Simulation summary

Q: What does LAK on r2SCAN geometries give for an O atom (bonded to 2 Ga and 1 Zn; 2.55 Å from the defect) at an O vacancy holding one H (charge +1; as H on metal; the missing O was bonded to 2 In, 1 Ga and 1 Zn; nearest metals In at 2.0 Å, Zn at 2.2 Å, In at 2.8 Å, Ga at 3.3 Å and Ga at 3.5 Å) in amorphous phase of InGaZnO4 (270 K/ps quench) (remark: such values missed their lab check; a learned potential made the glass; includes a lasting rearrangement of the glass)?
A: The ¹⁷O quadrupole coupling constant (C_Q) is 4.48 MHz.